1. amorphous In-Ga-Zn oxide (In:Ga:Zn = 1:1:4), O atom (neighbours Ga at 1.81 Å (which has 4 O), Ga at 1.85 Å (4 O), In at 2.52 Å (6 O); 2.66 Å from the defect) at interstitial H (charge -1; as H on metal; nearest metals Zn at 1.6 Å, Ga at 2.2 Å, Ga at 2.6 Å, Ga at 3.0 Å and Zn at 3.1 Å): r2SCAN (remark: not checked against measurements; a learned potential made the glass; usually not the lowest form at this charge; includes a lasting rearrangement of the glass; without the cell's charged background, about 0.2 eV higher per unit of positive charge; with the core hole its sign may differ) initial-state O 1s binding-energy shift (relative to its element's mean in the defect-free film) -0.39 eV, initial-state O 1s binding-energy shift (relative to the same atom without the defect) -0.80 eV
2. bare (111) slab of bixbyite-phase In$_2$O$_3$, Cl atom (bonded to 2 In of the surface) of reacted ZrCl4 (split into Cl3Zr (on In and O) and Cl (on In)), coverage 0.56 per nm²: r2SCAN on r2SCAN+rVV10 geometries (remark: other products may be lower) Bader charge of Cl (ground state) -0.66 e, Bader charge of Cl (with the core hole, counting its charge) 0.02 e, adsorbate's gain of Bader electrons with the core hole (which overstates the charge transfer) 0.27
3. Cl-substituted monolayer MoS$_2$ (2.9 Cl per nm² on S sites), recoil ejection of MoCl2 from the surface, kick along the outward normal to the group MoCl2 as a whole with ligands that it shared with its neighbours, which has 4 Mo-S and 4 Cl-Mo bonds to the surface and whose Mo lies 1.90 Å below the highest atom, 1.40 nm² cell at 0 K, one trajectory after a recoil of 13.12 eV: r2SCAN molecular dynamics largest displacement in the slab (as the MoCl2 comes clear) 3.57 Å
4. titanium segregated at the Ir(111)∥TiN(001) coincidence interface, substituting on the most open Ir site, one solute atom per 1.02 nm², matched at 16:11 surface cells, rotated by 4.3°, TiN strained by 3.6% and 0.3%: r2SCAN (remark: not checked against measurements; an idealized interface, with no sites tried inside the TiN) segregation energy from a substitutional site in bulk Ir (negative if bound) -0.02 eV
5. SiO$_2$/4H-SiC(1$\bar{1}$00) interface with one nearby Si atom replaced by C, 0.3 Å into the amorphous SiO2 from interface 1, at a site bonded to 1 C + 3 O: TASK (remark: one site in one model; involves a charge that breaks a bond of the interface's own; the same calculation in HSE06 missed its lab check) effective correlation energy U (charge 0) 3.94 eV
6. β-gallium oxide, sulfur substitutional on oxygen adjacent to a magnesium substitutional on gallium, in its lowest form at each charge: HSE06 (remark: not checked against measurements) lowest principal value of the elastic dipole (positive if it expands the crystal) (charge +1, Fermi level at the valence band top) 5.9 eV, middle principal value of the elastic dipole (positive if it expands the crystal) (charge +1, Fermi level at the valence band top) 17.5 eV, highest principal value of the elastic dipole (positive if it expands the crystal) (charge +1, Fermi level at the valence band top) 21.5 eV
7. SiMe3F adsorbed on bare monoclinic HfO2(-111), coverage 0.76 per nm², reacted: split into SiC3H9 (on O) and F (on Hf), 1 Si-F bond opened: r2SCAN+rVV10 (remark: not checked against measurements; other products may be lower) reactive adsorption energy from the gas (negative if exothermic) -2.20 eV
8. fluorinated rutile SnO2(110), with 9.3 F per nm², ligand transfer F* + Hhfac → hfac* + HF, which hands hfac to a top Sn atom (originally bonded to 5 O and 1 F), 1.29 nm² cell: HSE06-D3(BJ)//r2SCAN+rVV10 (remark: r2SCAN+rVV10 missed its lab check on barriers; a lower path may exist; sensitive to the slab's thickness) activation barrier (from the adsorbed state) 1.05 eV, transition-state energy (relative to the separated reactants) 0.52 eV, reverse barrier (from the adsorbed products) 0.35 eV
9. the gas-phase oxidative addition CuI + CH4 → CuH(CH3)I: ωB97X-D3(BJ) (remark: a species has a lower, rearranged form; a species is a high-lying triplet, not what would really form) C-H distance (broken bond, in the product) 3.36 Å, C-H Mayer bond order (broken bond, in the product) 0.00, Cu-C distance (new bond in the product) 2.06 Å, Cu-C Mayer bond order (new bond in the product) 0.61, Cu-H distance (new bond in the product) 1.54 Å, Cu-H Mayer bond order (new bond in the product) 0.74
10. adsorbate-free rutile-type TiO$_2$(110), reaction Ti* + 4 Htfac(g) → Ti vacancy holding 4 H + Ti(tfac)4(g) (tfac = trifluoroacetylacetonate) at a top Ti atom (originally bonded to 5 O), 1.15 nm² cell: RPBE//r2SCAN+rVV10 (remark: r2SCAN+rVV10 missed its lab check on which materials etch; sensitive to the slab's thickness) overall reaction energy per atom removed 0.59 eV
11. zinc-blende GaAs (F-43m), Ta on Ga's site, net spin 1 μB at charge +1 and 2 μB at charge 0: DD-r2SCAN (remark: such values missed their lab check) relaxation energy (charge +1, from the geometry of charge 0) 0.09 eV, Huang Rhys factor (charge +1, from the geometry of charge 0) 4.3, effective phonon energy (charge +1, along the +1/0 configuration coordinate) 20 meV, relaxation energy (charge 0, from the geometry of charge +1) 0.09 eV, Huang Rhys factor (charge 0, from the geometry of charge +1) 4.3, effective phonon energy (charge 0, along the +1/0 configuration coordinate) 20 meV
12. reaction Ni(dmap)2* → Ni(CH3N(CH3)CHCH(CH3)O)(dmap)* + H* on Ni/Si-terminated NiSi(111) precovered with 2.6 H per nm², 1.54 nm² cell, dmap: 1-dimethylamino-2-propoxide: rev-vdW-DF2 (remark: further bonds break past the saddle) C-H distance in the transition state (breaking bond) 2.07 Å, magnitude of the transition state's imaginary frequency (rigid slab) 642 cm-1, net Bader charge on the adsorbate in the transition state -2.07 e, zero-point correction to the forward barrier -0.24 eV